First-principles data

We ran DFT (PBE) on HfZrSiO6 [C2/c] and found that its volume is 12.1 Å^3/atom.
When Zr3Co4Sn [I4/mmm] is calculated with r2SCAN meta-GGA, the density ρ is 8.10 g/cm^3, the energy of cohesion is 5.24 eV per atom and the DOS(EF) is 0.347 per eV per atom.
When NaYTc2O6 [Pmc21] is calculated with r2SCAN meta-GGA, the total magnetic moment per atom is 0.00 μB per atom.
When Cu2MgO4 [I41/a] is calculated with DFT-LDA, the E_form is -1.40 eV per atom.
When CuMn2F6 [C2/m] is calculated with r2SCAN meta-GGA, the total magnetic moment per atom is 1.00 μB per atom.
When SrZn2P2 [P-3m1] is calculated with LAK, the volume is 21.2 Å^3/atom.
When YTe [P63/mmc] is calculated with DFT (PBE), the density ρ is 6.11 g/cm^3, the energy above the lowest-energy combination of other phases is -102 meV per atom, the energy of cohesion is 4.66 eV per atom and the DOS(EF) is 0.42 per eV per atom.
We ran HSE06 hybrid DFT on Pb3(CO3)2F2 [C2] and found that its computed minimum direct band gap is 5.28 eV.
When Cs2AgBiF6 [Fm-3m] is calculated with r2SCAN meta-GGA, the volume is 20.5 Å^3/atom.
We ran PBEsol+DMFT at 600 K on MnRuBr6 [R3] (double counting: following, kelvin: 600) and found that its magnetic-ion share of the DOS at whichever edge of that gap has the smaller share is 71 %.
When CoOs3Al5 [Cmcm] is calculated with r2SCAN meta-GGA, the density ρ is 10.68 g/cm^3, the energy above the lowest-energy combination of other phases is 39 meV per atom, the energy of cohesion is 5.73 eV per atom and the DOS(EF) is 0.40 per eV per atom.
We ran r2SCAN meta-GGA on Sc6BeP [P21/m] and found that its highest magnetic moment on any atom is 0.27 μB, its magnetisation μ0M is 0.22 T, its magnitude of the spin polarization at the Fermi level is 8 % and its FM stabilisation energy against the most favourable competing order is 8 meV per magnetic atom.
We ran HSE06 hybrid DFT on Tl3Hf2Br9 [P63/m] and found that its computed minimum direct band gap is 1.38 eV and its computed band gap in the presence of spin-orbit coupling is 1.23 eV.
When ZnTiN2 [P3m1] is calculated with r2SCAN meta-GGA, the E_form is -1.02 eV per atom.
When SrVReO6 [P4/nmm] is calculated with r2SCAN+U, the E_form is -2.46 eV per atom.
We ran r2SCANh on ilmenite-type AgSbO3 and found that its total magnetic moment per atom is 0.00 μB per atom.
In the lab, BeB2 (phase not stated) shows a shear modulus of 154 GPa (ceramic, contains small amount of Be2B, density 2.25 g/cm3). We ran r2SCAN meta-GGA on BeB2 [F-43m] and found that its modulus of elasticity in shear is 230.2 GPa and its Young's modulus E is 513 GPa.
We ran HSEsol on CuAlPN3 [C2221] and found that its volume is 9.6 Å^3/atom.
We ran DFT (PBE) on LuPdSi [Pnma] and found that its total magnetic moment per atom is 0.00 μB per atom.
When RaYMn2O5 [P2221] is calculated with r2SCAN meta-GGA, the total magnetic moment per atom is 0.00 μB per atom.
We ran LDA against the same mixture on PmMg14SnBi9 [P-1] (compare: mixture) and found that its LDA energy relative to the mixture of competing phases is 45 meV per atom.
When NaY2InS4 [P2/m] is calculated with r2SCAN+rVV10, the computed band gap is 0.80 eV.
When Sc2TcO5 [C2/m] is calculated with r2SCAN meta-GGA, the highest magnetic moment on any atom is 1.69 μB and the magnetisation μ0M is 0.37 T.
When TaAuZn [F-43m] is calculated with r2SCAN meta-GGA, the E_form is 0.40 eV per atom.